{"compound": "CoMoF6", "space_group": "R-3", "method": "HSE06", "calculated band-gap energy [eV]": 2.1}
{"compound": "Ni5Zn2Sn", "space_group": "I4/mmm", "method": "HSE06", "calculated band-gap energy [eV]": 0.0}
{"compound": "Sr2AuP", "space_group": "R3m", "method": "r2SCAN+rVV10", "calculated band-gap energy [eV]": 0.5}
{"compound": "Sc3AgAl2", "space_group": "P4/mmm", "method": "r2SCAN", "calculated band-gap energy [eV]": 0.0}
{"compound": "CdZn4Te4Se", "space_group": "Imm2", "method": "GW (G₀W₀@r2SCAN)", "calculated band-gap energy [eV]": 2.2}
{"compound": "Ca3Pu2TaN6", "space_group": "C2/m", "method": "r2SCAN", "calculated band-gap energy [eV]": 0.0}
{"compound": "Zn2SnO4", "space_group": "Cmmm", "method": "HSE06", "calculated band-gap energy [eV]": 2.5}
{"compound": "CaCo3Si7", "space_group": "R-3c", "method": "r2SCAN", "calculated band-gap energy [eV]": 0.0}